DFT results

| Crystal | Space group | Case | Method | Remark | Calculated bandgap narrowing [eV] | VBM shift relative to the perfect crystal [eV] | E_CBM − E_CBM(perfect crystal) [eV] |
|---|---|---|---|---|---|---|---|
| SiC | F-43m, No. 216 | (110) APB, after sliding sideways from the ideal structure, under 2% tensile biaxial strain in the plane, repeated every 29 Å | HSE06 on r2SCAN geometries | not checked against measurements; a shift away from the gap comes only from the repetition; not converged with the faults' spacing | 0.762 | 0.788 | 0.026 |